oxygen interstitial in a-InGaZnO₄, site hosting a peroxo group at net defect charge 0, with Ga–O (1.84 Å) and In–O (2.18 Å) bonds to one atom and two Zn–O bonds (1.98, 2.02 Å) to the other
functional: HSE06 (relaxed in HSE06)
remark: a learned potential made the glass; not checked against measurements, and a related check on crystals missed; the RPA puts such levels lower in energy; one site in one model
transition level (0/2−) below E_c: 1.02 eV